Calculated properties

## Mg8PtIn2 (space group Immm, #71)
r2SCAN results
bulk modulus: 48 GPa

## YMgGa4 (space group Immm)
r2SCAN results
bulk modulus: 71 GPa

## MgWRu2 (space group Fm-3m)
r2SCAN results
bulk modulus: 246 GPa

## Zn2Mo3O8 (space group P63mc, #186)
r2SCAN+U results
bulk modulus: 191 GPa

## La6Mg23Ir (space group Fm-3m, #225)
r2SCAN results
bulk modulus: 39 GPa

## GeSiON2 (space group P21, #4)
r2SCAN results
bulk modulus: 104 GPa

## VRhPd (space group Cmcm, #63)
r2SCAN results
bulk modulus: 218 GPa

## SrZnOS (space group P63mc, #186)
r2SCAN results
bulk modulus: 70 GPa

## Y2MnCo (space group R3m, #160)
r2SCAN+rVV10 results
bulk modulus: 54 GPa

## Zr5O2N5 (space group Cm)
r2SCAN results
bulk modulus: 236 GPa

## Si2C2H3Cl5 (space group P-1, #2)
r2SCAN+rVV10 results
bulk modulus: 10 GPa

## Hf5Sb9 (space group P4/n, #85)
r2SCAN results
bulk modulus: 92 GPa

## La2PTe (space group R-3m, #166)
r2SCAN+rVV10 results
bulk modulus: 69 GPa

## RhIrTaO6 (space group P42nm, #102)
r2SCAN results
bulk modulus: 267 GPa

## La4IrGa12 (space group Im-3m)
r2SCAN results
bulk modulus: 78 GPa

## La2Pd2Al (space group C2/c, #15)
r2SCAN results
bulk modulus: 80 GPa